H–Ge(111) (one H on each surface Ge), ordered monolayer of the alkene C10H20 (Ge-H* + R-CH=CH2 → Ge-CH2CH2R*, R = octyl) by optB88-vdW on rev-vdW-DF2 geometries (remark: this kind of calculation missed its lab check) -> optimal packing density in terms of energy per molecule, comparing 3.61 and 4.81 4.81 molecules/nm²
bare (110) surface of RuO2, ordered monolayer of the alcohol C8H18O (R-OH → RO* + H*, R = octyl, H* on a surface anion) by r2SCAN+rVV10 on rev-vdW-DF2 geometries (remark: this kind of calculation missed its lab check; r2SCAN+rVV10's magnetism here may be an artefact; at one density or more, protons moved, so the layer isn't quite the equation's product; at one density or more, without spin, though the layer may be magnetic) -> surface density that minimises the energy per adsorbed molecule (2.55, 3.4 and 5.1 compared) 2.55 molecules/nm²
bare β-Mo2N(001), ordered monolayer of the thiol C18H38S (R-SH → RS* + ½ H2, R = octadecyl) by optB88-vdW on rev-vdW-DF2 geometries (remark: this kind of calculation missed its lab check; r2SCAN+rVV10's magnetism here may be an artefact) -> optimal packing density in terms of energy per molecule, comparing 3.69 and 5.54 3.69 molecules/nm²
pristine (110) facet of W, ordered monolayer of the alcohol C10H5F17O (R-OH → RO* + ½ H2, R = 1H,1H,2H,2H-perfluorodecyl) by rev-vdW-DF2 (remark: this kind of calculation missed its lab check) -> surface density that minimises the energy per adsorbed molecule (2.36, 2.83 and 3.54 compared) 2.83 molecules/nm²
bare α-Al2O3(1-102) slab, ordered monolayer of the carboxylic acid C11H5F17O2 (R-COOH → RCOO* + H*, R = 1H,1H,2H,2H-perfluorodecyl, H* on a surface anion) by optB88-vdW on rev-vdW-DF2 geometries (remark: this kind of calculation missed its lab check) -> surface density that minimises the energy per adsorbed molecule (2.05, 2.74 and 3.08 compared) 2.05 molecules/nm²
bare (-111) surface of the monoclinic polymorph of ZrO2, ordered monolayer of the thiol C11H24OS (R-SH → RS* + H*, R = 11-hydroxyundecyl, H* on a surface anion) by rev-vdW-DF2 (remark: this kind of calculation missed its lab check; at one density or more, protons moved, so the layer isn't quite the equation's product) -> optimal packing density in terms of energy per molecule, comparing 2.25 and 4.51 2.25 molecules/nm²
pristine (0001) facet of Co, ordered monolayer of the sulfonic acid C10H5F17O3S (R-SO3H → RSO3* + ½ H2, R = 1H,1H,2H,2H-perfluorodecyl) by BEEF-vdW on rev-vdW-DF2 geometries (remark: this kind of calculation missed its lab check) -> surface density that minimises the energy per adsorbed molecule (2.72, 3.17 and 3.81 compared) 2.72 molecules/nm²
bare Cu(110), ordered monolayer of the thiol C4H10S (R-SH → RS* + ½ H2, R = butyl) by rev-vdW-DF2 (remark: this kind of calculation missed its lab check; without the metal adatoms that real thiolates bind) -> surface density that minimises the energy per adsorbed molecule (3.72, 4.46 and 5.58 compared) 4.46 molecules/nm²
bare NiAl(110), ordered monolayer of the thiol C8H18S (R-SH → RS* + ½ H2, R = octyl) by rev-vdW-DF2 (remark: this kind of calculation missed its lab check) -> optimal packing density in terms of energy per molecule, comparing 3.46 and 4.33 3.46 molecules/nm²
pristine (111) facet of Al, ordered monolayer of the carboxylic acid C13H10O2 (R-COOH → RCOO* + ½ H2, R = biphenyl-4-yl) by r2SCAN+rVV10 on rev-vdW-DF2 geometries (remark: this kind of calculation missed its lab check) -> surface density that minimises the energy per adsorbed molecule (3.63, 4.15 and 4.84 compared) 4.84 molecules/nm²
pristine (111) facet of Pt, ordered monolayer of the carboxylic acid C12H25NO2 (R-COOH → RCOO* + ½ H2, R = 11-aminoundecyl) by rev-vdW-DF2 (remark: this kind of calculation missed its lab check) -> surface density that minimises the energy per adsorbed molecule (3.75, 4.28 and 5 compared) 3.75 molecules/nm²
adsorbate-free β-phase Ga2O3(010), ordered monolayer of the thiol C10H5F17S (R-SH → RS* + H*, R = 1H,1H,2H,2H-perfluorodecyl, H* on a surface anion) by rev-vdW-DF2 (remark: this kind of calculation missed its lab check) -> optimal packing density in terms of energy per molecule, comparing 1.46 and 2.91 1.46 molecules/nm²
bare (10-10) surface of AlN, ordered monolayer of the carboxylic acid C3H6O2 (R-COOH → RCOO* + H*, R = ethyl, H* on a surface anion) by BEEF-vdW on rev-vdW-DF2 geometries (remark: this kind of calculation missed its lab check) -> surface density that minimises the energy per adsorbed molecule (2.59, 3.24 and 4.32 compared) 3.24 molecules/nm²
bare Pd(111), ordered monolayer of the amine C4H11N (R-NH2 → RNH2*, R = butyl) by optB88-vdW on rev-vdW-DF2 geometries (remark: this kind of calculation missed its lab check; r2SCAN+rVV10's magnetism here may be an artefact) -> surface density that minimises the energy per adsorbed molecule (3.81, 4.36 and 5.09 compared) 3.81 molecules/nm²
uncoated wurtzite-phase ZnO (10-10), ordered monolayer of C6H6O (R-OH → RO* + H*, R = phenyl, H* on a surface anion) by BEEF-vdW on rev-vdW-DF2 geometries (remark: this kind of calculation missed its lab check) -> surface density that minimises the energy per adsorbed molecule (2.39, 2.98 and 3.98 compared) 2.98 molecules/nm²
H-saturated diamond(111) with a single H bonded to each surface C atom, ordered monolayer of the alkyne C14H26 (C-H* + R-C≡CH → C-CH=CHR*, R = dodecyl) by optB88-vdW on rev-vdW-DF2 geometries (remark: this kind of calculation missed its lab check) -> surface density that minimises the energy per adsorbed molecule (3.65, 4.56 and 5.21 compared) 4.56 molecules/nm²
pristine (10-10) facet of Ru, ordered monolayer of the phosphonic acid C12H27O3P (R-PO(OH)2 → RPO3H* + ½ H2, R = dodecyl) by optB88-vdW on rev-vdW-DF2 geometries (remark: this kind of calculation missed its lab check) -> optimal packing density in terms of energy per molecule, comparing 3.49 and 4.36 4.36 molecules/nm²
hydroxylated (0001) surface of α-quartz SiO2 (geminal silanols, 9.7 OH/nm²), ordered monolayer of the silanetriol C11H27NO3Si (O-H* + R-Si(OH)3 → O-Si(OH)2R* + H2O, R = 11-aminoundecyl) by r2SCAN+rVV10 on rev-vdW-DF2 geometries (remark: this kind of calculation missed its lab check; the silanes aren't cross-linked; at one density or more, includes a rearrangement of the surface) -> optimal packing density in terms of energy per molecule, comparing 3.25 and 4.87 4.87 molecules/nm²
pristine (111) facet of Ni, ordered monolayer of the carboxylic acid C12H24O3 (R-COOH → RCOO* + ½ H2, R = 11-hydroxyundecyl) by r2SCAN+rVV10 on rev-vdW-DF2 geometries (remark: this kind of calculation missed its lab check) -> surface density that minimises the energy per adsorbed molecule (3.85, 4.81 and 5.5 compared) 3.85 molecules/nm²
bare anatase TiO2(101), ordered monolayer of the phosphonic acid C11H26NO3P (R-PO(OH)2 → RPO3H* + H*, R = 11-aminoundecyl, H* on a surface anion) by r2SCAN+rVV10 on rev-vdW-DF2 geometries (remark: this kind of calculation missed its lab check; at one density or more, protons moved, so the layer isn't quite the equation's product) -> surface density that minimises the energy per adsorbed molecule (2.58, 3.45 and 5.17 compared) 2.58 molecules/nm²
bare Rh(111), ordered monolayer of the phosphonic acid C4H11O3P (R-PO(OH)2 → RPO3* + H2, R = butyl) by rev-vdW-DF2 (remark: this kind of calculation missed its lab check) -> surface density that minimises the energy per adsorbed molecule (3.22, 4.02 and 4.6 compared) 3.22 molecules/nm²
pristine (111) facet of Ag, ordered monolayer of the sulfonic acid C12H26O3S (R-SO3H → RSO3* + ½ H2, R = dodecyl) by BEEF-vdW on rev-vdW-DF2 geometries (remark: this kind of calculation missed its lab check) -> surface density that minimises the energy per adsorbed molecule (3.47, 3.97 and 4.63 compared) 3.97 molecules/nm²
clean θ-TaN(0001) (Ta-terminated), ordered monolayer of the carboxylic acid C11H5F17O2 (R-COOH → RCOO* + ½ H2, R = 1H,1H,2H,2H-perfluorodecyl) by rev-vdW-DF2 (remark: this kind of calculation missed its lab check; at one density or more, a carboxylate has bent over, and binds through its carbon too) -> surface density that minimises the energy per adsorbed molecule (2.69, 3.36 and 3.84 compared) 3.36 molecules/nm²
bare Mo(110), ordered monolayer of the alcohol C4H10O (R-OH → RO* + ½ H2, R = butyl) by BEEF-vdW on rev-vdW-DF2 geometries (remark: this kind of calculation missed its lab check) -> surface density that minimises the energy per adsorbed molecule (3.58, 4.09 and 4.77 compared) 3.58 molecules/nm²